{"formula": "LiTcO3", "sg": "R3c", "xc": "r2SCAN", "mass density [g cm⁻³]": 5.16, "energy above the convex hull of competing phases [meV atom⁻¹]": 49, "energy of cohesion [eV atom⁻¹]": 5.08, "DOS at the Fermi level [per eV per atom]": 0.32}